monoclinic HfO2 in P21/c, Sn on Hf's site next to W on Hf's site, charge -2, spin 1, about C1 symmetry, nucleus: O with 2 Hf at 2.05 to 2.09 Å and 1 W at 2.08 Å, 2.08 Å from the atom with the most spin; DD-PBE0 on HSE06 geometries; ¹⁷O isotropic hyperfine coupling constant 2.23 MHz; A_dip(¹⁷O) (A∥ = A_iso + 2A_dip) -2.76 MHz; e²qQ/h for ¹⁷O -3.01 MHz; spin density integrated over the atom's Voronoi cell 0.081 electrons
corundum (alumina), Hf atom occupying an Al lattice site paired with a Hf atom occupying an Al lattice site, charge +1, spin 1/2, about D3 symmetry, nucleus: O with 3 Al at 1.85 to 2.00 Å and 1 Hf at 2.01 Å, 2.01 Å from the atom with the most spin, mean of 6 alike; r2SCAN on HSE06 geometries (remark: in a test radical the isotropic part was over 25% off the all-electron value); ¹⁷O isotropic hyperfine coupling constant -2.25 MHz; A_dip(¹⁷O) (A∥ = A_iso + 2A_dip) -1.95 MHz